Simulation summary

We ran DFT (PBEsol) on wurtzite-type AlN with zinc substituted on 8.33% and hafnium on 8.33% of the cation sites ((0001) film, equibiaxial strain +3%, one SQS realization, cell contents Al40Zn4Hf4N48) (remark: not checked against measurements) and found that its lattice parameter a is 3.264 Å and its cell parameter c is 4.882 Å.
We ran r2SCAN+rVV10 on Zr-doped layered hexagonal Al0.75Sc0.25N with charge-compensating cation vacancies (Zr on 6.25%, vacancies on 2.08% of cation sites), layers held flat (cell and ions relaxed to zero stress, single Al32Sc12Zr3N48 SQS cell) (remark: not checked against measurements) and found that its lattice parameter a is 3.426 Å and its cell parameter c is 4.305 Å.
When polar orthorhombic (Pca21) ZrO2 with Y on 6.25% of the cation sites and Nb on 6.25% of the cation sites ((001) film, equibiaxial strain -2%, one SQS realization, cell contents Zr28Y2Nb2O64) is calculated with r2SCAN+rVV10 (remark: not checked against measurements), the lattice parameter a is 5.170 Å, the b is 4.968 Å and the cell parameter c is 5.161 Å.
When half-Heusler MgNiBi (F-43m) is calculated with DFT (r2SCAN), the lattice parameter a is 6.2001 Å. As measured, MgNiBi (F-43m) has a = 6.166 Å (cubic fluorite-like).